First-principles data

DFT-LDA gives a neutral missing Ti atom (site 1 of 2) in hexagonal Ti6CuAl (P-6m2, hexagonal) (24-atom cell, from the pure elements) (remark: doubtful: it includes the strain energy of another functional's geometry) an energy of formation of 2.37 eV.
DFT (PBEsol) gives tetragonal ScZr4N4 (I4/m, tetragonal) a ΔHf of -1.79 eV/atom.